{"compound": "CAs2O5", "space_group": "P1", "method": "r2SCAN+rVV10", "exfoliation energy [meV/Å²]": 41.8, "exfoliation energy [meV/atom]": 149, "exfoliation energy without relaxing the layer [meV/Å²]": 57.8, "layer step in vacuum level [eV]": 3.61}